Relaxed structures from a DFT study of Cl at the coincidence interface of Ru(0001) with N-terminated WC-type TaN(0001)

They can include metastable forms and reference structures, such as a clean host or a free molecule. Learned potentials proposed many of the starting structures, and made any amorphous part.

A periodic cell (ClN52Ru95Ta39), relaxed in r2SCAN with the first 42 atoms held:
187
Lattice="10.8172 0 0 -5.4086 9.368 0 -5.4086 3.1227 22.3276" pbc="T T T"
Ta 5.382 3.135 19.034
Ta -2.513 3.827 19.01
Ta 0.411 4.533 19.034
Ta 3.305 5.283 19.022
Ta -4.585 6.02 19.01
Ta -1.65 6.718 19.01
Ta 1.244 7.453 19.029
Ta -6.669 8.159 19.029
Ta -3.723 8.896 19.034
Ta -0.824 9.621 19.022
Ta -8.732 10.321 19.029
Ta -5.82 11.028 19.022
Ta -2.916 11.767 19.061
N -2.916 5.522 20.111
N -0.888 3.342 20.158
N -5.817 4.856 20.158
N -0.02 6.228 20.165
N -4.975 7.676 20.165
N -2.042 8.367 20.158
N -9.161 12.029 20.165
N 2.049 4.13 20.273
N 2.893 6.957 20.268
N 0.831 9.142 20.268
N -7.063 9.834 20.268
N -4.194 10.517 20.273
N -1.194 11.285 20.273
Ru 2.553 5.537 21.945
Ru -0.228 10.146 21.945
Ru -5.663 10.25 21.945
Ru 3.923 3.107 22.012
Ru 1.165 3.283 22.012
Ru -6.988 7.843 22.005
Ru 1.131 7.888 22.005
Ru -8.298 10.202 22.005
Ru -3.017 10.175 22.012
Ru -4.207 3.129 22.051
Ru -1.509 3.239 22.06
Ru -5.596 5.445 22.06
Ru -2.916 5.522 22.095
Ru -0.198 5.599 22.051
Ru -4.342 7.836 22.051
Ru -1.642 7.881 22.06
Ru -2.912 5.535 1.737
Ru -0.215 0.843 1.787
Ru 5.212 0.85 1.789
Ru 7.919 0.848 1.751
Ru 2.492 0.852 1.801
Ru -1.556 3.198 1.75
Ru 1.15 3.201 1.798
Ru 3.853 3.19 1.8
Ru 6.577 3.186 1.758
Ru 2.497 5.547 1.788
Ru 5.202 5.532 1.756
Ru -0.21 5.563 1.758
Ru -4.284 7.863 1.761
Ru -1.562 7.882 1.751
Ru 1.145 7.894 1.751
Ru 3.84 7.869 1.752
Ru -0.193 2.428 3.892
Ru 2.507 2.433 3.927
Ru 5.205 2.432 3.91
Ru 7.919 2.427 3.884
Ru -1.549 4.774 3.863
Ru 1.151 4.772 3.899
Ru 3.851 4.769 3.911
Ru 6.557 4.768 3.872
Ru -2.908 7.117 3.87
Ru -0.202 7.127 3.881
Ru 2.495 7.114 3.908
Ru 5.197 7.107 3.892
Ru 3.857 9.449 3.902
Ru -4.255 9.457 3.905
Ru -1.553 9.464 3.907
Ru 1.154 9.463 3.906
Ru -0.2 0.89 6.033
Ru 7.92 0.888 6.037
Ru -1.543 3.233 6.022
Ru 6.569 3.226 6.04
Ru -2.892 5.572 6.019
Ru -0.197 5.585 6.026
Ru -4.25 7.916 6.034
Ru -1.553 7.912 6.041
Ru 1.162 7.919 6.049
Ru 3.856 7.922 6.039
Ru 2.507 0.891 6.062
Ru 5.218 0.897 6.064
Ru 1.155 3.237 6.051
Ru 3.873 3.231 6.072
Ru 2.513 5.581 6.063
Ru 5.215 5.58 6.055
Ru 7.925 2.47 8.146
Ru -1.526 4.808 8.12
Ru 6.631 4.776 8.131
Ru -0.186 7.16 8.14
Ru -0.188 2.455 8.166
Ru 2.527 2.483 8.201
Ru 5.221 2.466 8.233
Ru 1.163 4.823 8.162
Ru 3.814 4.794 8.201
Ru -2.899 7.149 8.159
Ru 2.519 7.156 8.208
Ru 5.199 7.245 8.172
Ru -4.257 9.506 8.175
Ru -1.533 9.496 8.177
Ru 1.162 9.499 8.178
Ru 3.869 9.491 8.173
Cl 5.304 5.675 9.832
Ru -1.457 3.293 10.212
Ru 1.211 3.345 10.213
Ru -2.806 5.58 10.216
Ru -0.188 5.687 10.189
Ru -1.615 7.966 10.208
Ru -2.959 10.294 10.2
Ru 2.569 10.314 10.221
Ru 3.854 3.132 10.342
Ru 6.699 3.134 10.269
Ru -4.209 8.008 10.281
Ru 1.102 7.979 10.257
Ru -5.566 10.324 10.336
Ru -0.229 10.253 10.326
Ru 2.438 5.618 10.356
Ru 3.799 8.03 10.38
N 4.18 1.882 12.033
N 2.026 4.052 12.028
N 2.907 6.883 11.995
N 0.797 9.088 12.011
N -7.074 9.762 11.952
N -4.194 10.507 12.025
N 7.005 2.604 12.139
N -0.896 3.308 12.129
N -0.032 6.137 12.133
N -4.974 7.618 12.086
N -2.061 8.317 12.126
N 4.985 4.73 12.169
N -2.958 5.495 12.159
Ta 2.479 2.354 13.235
Ta 3.318 5.221 13.245
Ta 1.241 7.405 13.231
Ta -6.671 8.107 13.249
Ta -3.762 8.851 13.243
Ta 2.073 10.264 13.24
Ta 5.368 3.079 13.296
Ta -2.533 3.789 13.255
Ta 0.396 4.487 13.274
Ta -4.635 5.945 13.263
Ta -1.664 6.669 13.265
Ta -0.842 9.564 13.256
Ta -5.84 10.981 13.25
N -0.848 3.31 14.747
N 2.062 4.034 14.735
N -0.005 6.206 14.743
N 2.893 6.929 14.717
N -5.017 7.66 14.737
N -2.083 8.378 14.741
N 0.826 9.094 14.714
N -7.084 9.804 14.711
N -4.172 10.529 14.726
N -1.271 11.255 14.742
N -3.761 2.603 14.753
N 4.96 4.772 14.781
N -2.925 5.486 14.757
Ta 2.483 2.372 16.147
Ta -2.509 3.811 16.14
Ta 0.405 4.528 16.145
Ta 3.309 5.256 16.145
Ta -4.592 5.982 16.142
Ta -1.671 6.699 16.138
Ta 1.238 7.419 16.135
Ta -6.67 8.139 16.138
Ta -3.753 8.863 16.14
Ta -0.842 9.584 16.139
Ta 2.071 10.3 16.136
Ta -5.834 11.016 16.139
Ta 5.391 3.095 16.157
N -3.753 2.618 17.543
N -0.838 3.325 17.537
N 4.966 4.794 17.542
N -2.921 5.506 17.522
N -0.002 6.228 17.54
N -5.004 7.674 17.539
N -2.075 8.4 17.535
N 2.065 4.055 17.563
N 2.893 6.95 17.557
N 0.83 9.117 17.556
N -7.077 9.822 17.557
N -4.158 10.548 17.56
N -1.264 11.279 17.565

A periodic cell (ClN52Ru95Ta39), relaxed in r2SCAN with the first 42 atoms held:
187
Lattice="10.8172 0 0 -5.4086 9.368 0 -5.4086 3.1227 22.3276" pbc="T T T"
Ta 5.382 3.135 19.034
Ta -2.513 3.827 19.01
Ta 0.411 4.533 19.034
Ta 3.305 5.283 19.022
Ta -4.585 6.02 19.01
Ta -1.65 6.718 19.01
Ta 1.244 7.453 19.029
Ta -6.669 8.159 19.029
Ta -3.723 8.896 19.034
Ta -0.824 9.621 19.022
Ta -8.732 10.321 19.029
Ta -5.82 11.028 19.022
Ta -2.916 11.767 19.061
N -2.916 5.522 20.111
N -0.888 3.342 20.158
N -5.817 4.856 20.158
N -0.02 6.228 20.165
N -4.975 7.676 20.165
N -2.042 8.367 20.158
N -9.161 12.029 20.165
N 2.049 4.13 20.273
N 2.893 6.957 20.268
N 0.831 9.142 20.268
N -7.063 9.834 20.268
N -4.194 10.517 20.273
N -1.194 11.285 20.273
Ru 2.553 5.537 21.945
Ru -0.228 10.146 21.945
Ru -5.663 10.25 21.945
Ru 3.923 3.107 22.012
Ru 1.165 3.283 22.012
Ru -6.988 7.843 22.005
Ru 1.131 7.888 22.005
Ru -8.298 10.202 22.005
Ru -3.017 10.175 22.012
Ru -4.207 3.129 22.051
Ru -1.509 3.239 22.06
Ru -5.596 5.445 22.06
Ru -2.916 5.522 22.095
Ru -0.198 5.599 22.051
Ru -4.342 7.836 22.051
Ru -1.642 7.881 22.06
Ru -2.916 5.522 1.74
Ru -0.221 0.829 1.787
Ru 2.486 0.838 1.797
Ru 5.21 0.834 1.787
Ru 7.915 0.833 1.752
Ru -1.56 3.181 1.75
Ru 1.144 3.186 1.796
Ru 3.849 3.174 1.796
Ru 6.573 3.171 1.757
Ru -0.215 5.546 1.758
Ru 2.49 5.535 1.787
Ru 5.197 5.519 1.75
Ru -4.287 7.849 1.757
Ru -1.566 7.866 1.75
Ru 1.139 7.878 1.751
Ru 3.834 7.855 1.752
Ru -0.205 2.397 3.897
Ru 2.492 2.398 3.917
Ru 5.198 2.398 3.898
Ru 7.91 2.392 3.891
Ru -1.559 4.74 3.867
Ru 1.141 4.741 3.898
Ru 3.84 4.735 3.898
Ru 6.548 4.736 3.868
Ru -2.919 7.086 3.868
Ru -0.21 7.093 3.891
Ru 2.486 7.086 3.907
Ru 5.188 7.078 3.891
Ru -4.268 9.423 3.898
Ru -1.564 9.432 3.898
Ru 1.147 9.429 3.906
Ru 3.847 9.417 3.907
Ru -1.563 3.177 6.03
Ru 1.14 3.186 6.048
Ru 3.85 3.177 6.047
Ru 6.553 3.176 6.033
Ru -2.916 5.522 6.015
Ru -0.21 5.527 6.033
Ru 2.491 5.535 6.046
Ru 5.195 5.523 6.03
Ru -4.273 7.862 6.033
Ru -1.561 7.865 6.029
Ru -5.63 10.199 6.046
Ru -2.921 10.202 6.047
Ru -0.2 10.201 6.046
Ru 1.141 7.866 6.053
Ru 3.843 7.863 6.053
Ru 2.495 10.204 6.053
Ru -1.536 4.717 8.128
Ru 6.515 4.727 8.127
Ru -2.909 7.119 8.127
Ru -0.208 2.387 8.16
Ru 2.493 2.398 8.172
Ru 5.198 2.384 8.16
Ru 7.901 2.393 8.174
Ru 1.152 4.749 8.162
Ru 3.833 4.743 8.159
Ru -0.207 7.085 8.174
Ru 2.493 7.09 8.196
Ru 5.192 7.085 8.174
Ru -4.281 9.43 8.162
Ru -1.556 9.433 8.159
Ru 1.147 9.421 8.196
Ru 3.839 9.42 8.196
Cl -2.921 5.524 9.9
Ru 3.884 3.101 10.201
Ru -1.432 3.167 10.233
Ru 1.19 3.252 10.202
Ru 5.12 5.413 10.232
Ru -1.617 7.984 10.232
Ru -3.002 10.211 10.201
Ru 6.552 3.083 10.265
Ru 2.511 5.481 10.305
Ru -0.13 5.57 10.267
Ru 3.846 7.796 10.29
Ru -4.35 7.908 10.267
Ru 1.082 7.897 10.29
Ru -5.594 10.241 10.305
Ru -0.258 10.21 10.305
Ru 2.553 10.239 10.29
N 4.191 1.939 12.015
N 2.043 4.1 12.014
N 2.91 6.951 11.993
N 0.818 9.131 11.992
N -7.065 9.853 11.994
N -4.164 10.528 12.014
N 7.059 2.66 12.117
N -0.926 3.342 12.136
N 5.017 4.89 12.136
N -0.016 6.225 12.117
N -4.973 7.682 12.117
N -2.02 8.336 12.136
N -2.915 5.522 12.272
Ta 2.493 2.399 13.225
Ta 3.3 5.274 13.241
Ta 1.253 7.451 13.24
Ta -6.67 8.168 13.24
Ta -0.83 9.631 13.241
Ta 2.079 10.316 13.241
Ta -5.809 11.029 13.241
Ta 5.392 3.143 13.255
Ta -2.522 3.854 13.3
Ta 0.399 4.539 13.255
Ta -4.556 6.014 13.299
Ta -1.669 6.696 13.299
Ta -3.722 8.885 13.254
N -3.759 2.631 14.748
N 2.071 4.072 14.723
N 0.009 6.237 14.747
N 2.903 6.962 14.709
N -4.998 7.698 14.747
N 0.831 9.131 14.709
N -7.072 9.841 14.71
N -4.154 10.566 14.723
N -1.257 11.295 14.723
N -0.831 3.346 14.754
N 4.974 4.804 14.754
N -2.916 5.522 14.829
N -2.074 8.416 14.753
Ta 2.492 2.399 16.142
Ta 5.397 3.122 16.144
Ta 0.415 4.553 16.143
Ta 3.318 5.28 16.137
Ta 1.246 7.444 16.136
Ta -6.662 8.165 16.136
Ta -3.743 8.891 16.143
Ta -0.834 9.612 16.137
Ta 2.076 10.325 16.136
Ta -5.824 11.042 16.137
Ta -2.501 3.834 16.157
Ta -4.586 6.007 16.156
Ta -1.662 6.725 16.157
N -3.753 2.631 17.543
N -0.829 3.338 17.539
N 4.967 4.806 17.539
N -2.916 5.522 17.535
N 0.006 6.243 17.543
N -5.002 7.692 17.543
N -2.069 8.421 17.539
N 2.071 4.071 17.56
N 2.898 6.964 17.555
N 0.834 9.133 17.555
N -7.073 9.836 17.555
N -4.152 10.566 17.56
N -1.258 11.297 17.56

A periodic cell (ClN52Ru95Ta39), relaxed in r2SCAN with the first 42 atoms held:
187
Lattice="10.8172 0 0 -5.4086 9.368 0 -5.4086 3.1227 22.3276" pbc="T T T"
Ta 5.382 3.135 19.034
Ta -2.513 3.827 19.01
Ta 0.411 4.533 19.034
Ta 3.305 5.283 19.022
Ta -4.585 6.02 19.01
Ta -1.65 6.718 19.01
Ta 1.244 7.453 19.029
Ta -6.669 8.159 19.029
Ta -3.723 8.896 19.034
Ta -0.824 9.621 19.022
Ta -8.732 10.321 19.029
Ta -5.82 11.028 19.022
Ta -2.916 11.767 19.061
N -2.916 5.522 20.111
N -0.888 3.342 20.158
N -5.817 4.856 20.158
N -0.02 6.228 20.165
N -4.975 7.676 20.165
N -2.042 8.367 20.158
N -9.161 12.029 20.165
N 2.049 4.13 20.273
N 2.893 6.957 20.268
N 0.831 9.142 20.268
N -7.063 9.834 20.268
N -4.194 10.517 20.273
N -1.194 11.285 20.273
Ru 2.553 5.537 21.945
Ru -0.228 10.146 21.945
Ru -5.663 10.25 21.945
Ru 3.923 3.107 22.012
Ru 1.165 3.283 22.012
Ru -6.988 7.843 22.005
Ru 1.131 7.888 22.005
Ru -8.298 10.202 22.005
Ru -3.017 10.175 22.012
Ru -4.207 3.129 22.051
Ru -1.509 3.239 22.06
Ru -5.596 5.445 22.06
Ru -2.916 5.522 22.095
Ru -0.198 5.599 22.051
Ru -4.342 7.836 22.051
Ru -1.642 7.881 22.06
Ru -2.917 5.524 1.734
Ru 5.197 5.519 1.75
Ru -0.224 0.832 1.789
Ru 2.487 0.84 1.796
Ru 5.208 0.838 1.786
Ru 7.92 0.832 1.752
Ru -1.561 3.184 1.758
Ru 1.145 3.19 1.796
Ru 3.849 3.176 1.798
Ru 6.572 3.173 1.756
Ru 2.49 5.535 1.785
Ru -0.214 5.55 1.757
Ru -4.29 7.853 1.763
Ru -1.567 7.87 1.751
Ru 1.14 7.882 1.758
Ru 3.833 7.861 1.753
Ru -0.205 2.403 3.896
Ru 2.493 2.404 3.926
Ru 5.198 2.405 3.903
Ru 7.911 2.398 3.882
Ru -1.56 4.748 3.86
Ru 1.139 4.747 3.899
Ru 3.839 4.74 3.9
Ru 6.551 4.741 3.864
Ru -2.923 7.093 3.861
Ru -0.212 7.101 3.879
Ru 2.486 7.091 3.902
Ru 5.187 7.079 3.876
Ru -4.267 9.43 3.897
Ru -1.565 9.438 3.899
Ru 1.147 9.439 3.903
Ru 3.849 9.421 3.935
Ru -0.218 0.846 6.021
Ru -1.566 3.185 6.042
Ru 6.554 3.192 6.034
Ru -2.915 5.535 6.004
Ru -0.219 5.54 6.024
Ru 2.487 5.533 6.048
Ru 5.199 5.524 6.029
Ru -4.286 7.874 6.04
Ru -1.571 7.873 6.026
Ru 1.149 7.885 6.048
Ru 3.831 7.87 6.022
Ru 2.503 10.207 6.023
Ru 5.197 0.846 6.05
Ru 1.141 3.202 6.052
Ru 3.851 3.187 6.061
Ru -2.916 10.21 6.052
Ru 7.881 2.44 8.148
Ru -1.568 4.766 8.131
Ru 6.548 4.754 8.143
Ru -2.924 7.095 8.136
Ru -0.214 7.103 8.148
Ru 5.204 7.065 8.146
Ru -0.2 2.448 8.164
Ru 2.488 2.414 8.187
Ru 5.204 2.395 8.185
Ru 1.144 4.764 8.193
Ru 3.836 4.757 8.179
Ru 2.449 7.048 8.18
Ru -4.238 9.436 8.17
Ru -1.556 9.444 8.189
Ru 1.104 9.438 8.18
Cl 3.914 9.428 8.837
Ru 3.877 3.118 10.219
Ru 6.607 3.17 10.218
Ru -1.49 3.259 10.212
Ru 1.183 3.26 10.225
Ru 5.199 5.431 10.226
Ru -2.915 5.539 10.187
Ru -0.227 5.632 10.22
Ru -4.351 7.83 10.219
Ru -1.659 7.909 10.227
Ru -2.964 10.236 10.21
Ru 2.514 5.462 10.324
Ru 1.078 7.905 10.261
Ru 3.808 7.716 10.356
Ru -0.268 10.206 10.353
Ru -5.504 10.326 10.431
Ru 2.48 10.308 10.402
N 4.199 1.919 12.021
N 2.06 4.092 12.024
N 2.928 6.923 12.028
N 0.819 9.119 11.987
N -7.067 9.848 12.028
N -4.172 10.53 12.04
N 7.047 2.648 12.102
N -0.885 3.344 12.124
N 5.004 4.85 12.13
N -0.004 6.18 12.12
N -4.945 7.691 12.119
N -2.054 8.353 12.131
N -2.913 5.511 12.162
Ta 2.501 2.389 13.232
Ta 1.255 7.438 13.24
Ta 5.391 3.119 13.262
Ta -2.511 3.818 13.268
Ta 0.421 4.525 13.268
Ta 3.311 5.266 13.269
Ta -4.58 6.012 13.265
Ta -1.644 6.706 13.261
Ta -6.659 8.16 13.257
Ta -3.729 8.893 13.276
Ta -0.827 9.61 13.255
Ta 2.077 10.309 13.258
Ta -5.821 11.03 13.269
N -3.753 2.628 14.741
N -0.834 3.336 14.75
N 2.075 4.063 14.736
N 0.007 6.234 14.742
N 2.904 6.958 14.723
N -4.996 7.686 14.744
N -2.067 8.407 14.748
N 0.833 9.121 14.716
N -7.074 9.833 14.729
N -4.152 10.561 14.739
N -1.252 11.288 14.731
N 4.976 4.802 14.75
N -2.913 5.515 14.757
Ta 2.495 2.394 16.147
Ta 5.4 3.118 16.144
Ta -2.5 3.831 16.141
Ta 0.415 4.549 16.146
Ta 3.32 5.276 16.144
Ta -4.583 6.001 16.141
Ta -1.661 6.719 16.14
Ta 1.246 7.439 16.138
Ta -6.661 8.159 16.143
Ta -3.74 8.884 16.148
Ta -0.831 9.606 16.141
Ta 2.078 10.32 16.142
Ta -5.824 11.036 16.147
N -3.751 2.631 17.541
N -0.832 3.339 17.538
N 4.973 4.804 17.537
N -2.915 5.519 17.522
N 0.003 6.239 17.54
N -4.998 7.685 17.541
N -2.067 8.412 17.537
N 2.071 4.067 17.563
N 2.899 6.961 17.558
N 0.834 9.129 17.558
N -7.072 9.834 17.56
N -4.151 10.562 17.563
N -1.256 11.293 17.561

A slab (ClN52Ru96Ta39), relaxed in r2SCAN with the first 42 atoms held:
188
Lattice="10.8172 0 0 -5.4086 9.368 0 0 0 33.39" pbc="T T F"
Ta 4.583 0.255 13.347
Ta -0.413 1.661 13.347
Ta 8.302 3.828 13.335
Ta 3.303 5.285 13.347
Ta 6.23 6.021 13.335
Ta -1.652 6.719 13.335
Ta 7.492 0.954 13.354
Ta 2.491 2.4 13.387
Ta 5.381 3.136 13.359
Ta 0.409 4.535 13.359
Ta 1.243 7.454 13.354
Ta 4.147 8.16 13.354
Ta -3.725 8.898 13.359
N -2.918 5.523 14.436
N 7.064 2.662 14.49
N -0.89 3.343 14.483
N 4.998 4.857 14.483
N -0.022 6.229 14.49
N 5.84 7.677 14.49
N -2.044 8.369 14.483
N 9.161 0.468 14.593
N 1.214 1.15 14.598
N 4.213 1.919 14.598
N 2.047 4.132 14.598
N 2.891 6.958 14.593
N 0.83 9.143 14.593
Ru 2.39 0.808 16.337
Ru 5.179 0.779 16.27
Ru 7.926 0.835 16.33
Ru -0.256 0.883 16.27
Ru 3.921 3.108 16.337
Ru 1.163 3.284 16.337
Ru 2.551 5.538 16.27
Ru 3.827 7.844 16.33
Ru 1.129 7.889 16.33
Ru 6.608 3.131 16.376
Ru -1.511 3.24 16.385
Ru 5.219 5.446 16.385
Ru -2.918 5.523 16.42
Ru -0.2 5.601 16.376
Ru -4.344 7.837 16.376
Ru -1.644 7.882 16.385
Cl 1.248 7.447 3.373
Ta 1.241 7.439 5.651
N -0.026 6.214 6.377
N 2.931 6.955 6.387
N 0.813 9.144 6.388
N 9.11 0.41 6.513
N -0.813 3.345 6.543
N 2.03 4.142 6.52
N -2.882 5.574 6.544
N 5.811 7.719 6.545
N -2.011 8.403 6.51
N 1.241 1.196 6.55
N 4.123 1.891 6.555
N 7.093 2.574 6.552
N 4.917 4.807 6.552
Ta -0.472 1.644 7.485
Ta 2.483 2.459 7.503
Ta 5.419 3.15 7.547
Ta 8.271 3.842 7.539
Ta 0.352 4.595 7.545
Ta 6.251 5.967 7.539
Ta -1.617 6.699 7.546
Ta 4.147 8.095 7.547
Ta -3.693 8.858 7.486
Ta 4.63 0.265 7.552
Ta 7.433 0.919 7.556
Ta 3.314 5.335 7.561
N 9.148 0.481 9.081
N 1.249 1.202 9.106
N 4.152 1.94 9.117
N 7.058 2.664 9.122
N -0.851 3.348 9.105
N 2.079 4.073 9.091
N 5.007 4.791 9.123
N -2.94 5.504 9.115
N -0.103 6.142 9.101
N 3.04 6.926 9.108
N 5.833 7.678 9.106
N -2.089 8.408 9.079
N 0.793 9.261 9.109
Ta 1.242 7.444 10.337
Ta 4.574 0.254 10.474
Ta 7.475 0.967 10.475
Ta -0.417 1.674 10.47
Ta 2.487 2.399 10.488
Ta 5.396 3.129 10.492
Ta 8.311 3.832 10.479
Ta 0.398 4.554 10.472
Ta 3.33 5.285 10.477
Ta 6.24 6.004 10.479
Ta -1.671 6.713 10.463
Ta 4.164 8.157 10.472
Ta -3.746 8.891 10.47
N 9.154 0.47 11.899
N 1.252 1.196 11.896
N 4.146 1.929 11.905
N 7.063 2.634 11.883
N -0.832 3.338 11.874
N 2.067 4.072 11.905
N 4.97 4.814 11.88
N -2.913 5.521 11.86
N 0.005 6.251 11.852
N 2.888 6.969 11.875
N 5.819 7.691 11.878
N -2.074 8.417 11.874
N 0.832 9.125 11.876
Ru 1.136 1.635 18.403
Ru 3.83 1.611 18.403
Ru 6.527 1.605 18.411
Ru 9.247 1.621 18.406
Ru -0.201 3.958 18.439
Ru 2.504 3.956 18.403
Ru 5.185 3.953 18.439
Ru 1.161 6.295 18.412
Ru 3.845 6.306 18.406
Ru -0.213 8.643 18.407
Ru 2.49 8.646 18.39
Ru -2.922 8.659 18.439
Ru 5.191 8.67 18.411
Ru 7.892 3.961 18.452
Ru -1.562 6.299 18.452
Ru 6.549 6.31 18.452
Ru -0.216 0.849 20.541
Ru 5.187 0.832 20.542
Ru 7.896 0.84 20.529
Ru 2.499 5.519 20.542
Ru 1.138 7.862 20.53
Ru 3.845 7.866 20.53
Ru 2.482 0.842 20.565
Ru -1.567 3.186 20.558
Ru 1.145 3.186 20.566
Ru 3.843 3.171 20.565
Ru 6.55 3.175 20.559
Ru -2.918 5.523 20.572
Ru -0.211 5.528 20.559
Ru 5.199 5.52 20.559
Ru -4.277 7.865 20.559
Ru -1.571 7.861 20.558
Ru 1.135 1.619 22.712
Ru 3.842 1.62 22.712
Ru 6.546 1.617 22.706
Ru 9.248 1.616 22.702
Ru -0.214 3.962 22.706
Ru 2.489 3.964 22.712
Ru 5.192 3.962 22.706
Ru 7.897 3.96 22.71
Ru -1.565 6.305 22.711
Ru 1.139 6.307 22.706
Ru 3.838 6.307 22.702
Ru 6.544 6.306 22.71
Ru -2.92 8.648 22.706
Ru -0.212 8.648 22.703
Ru 2.489 8.646 22.693
Ru 5.19 8.647 22.706
Ru -0.218 0.839 24.835
Ru 2.487 0.84 24.841
Ru 5.192 0.839 24.835
Ru 7.896 0.838 24.835
Ru -1.568 3.18 24.838
Ru 1.135 3.181 24.84
Ru 3.839 3.181 24.84
Ru 6.543 3.18 24.839
Ru -2.922 5.524 24.841
Ru -0.215 5.523 24.839
Ru 2.487 5.524 24.835
Ru 5.19 5.523 24.838
Ru -4.275 7.867 24.839
Ru -1.569 7.867 24.838
Ru 1.136 7.867 24.835
Ru 3.838 7.866 24.835
Ru 1.137 1.621 26.887
Ru 3.839 1.622 26.887
Ru 6.547 1.618 26.884
Ru 9.249 1.619 26.884
Ru -0.215 3.963 26.883
Ru 2.488 3.962 26.887
Ru 5.192 3.961 26.883
Ru 7.897 3.96 26.881
Ru -1.567 6.306 26.882
Ru 1.137 6.308 26.884
Ru 3.84 6.305 26.884
Ru 6.543 6.305 26.881
Ru -2.923 8.648 26.884
Ru -0.216 8.647 26.884
Ru 2.488 8.647 26.882
Ru 5.19 8.646 26.884
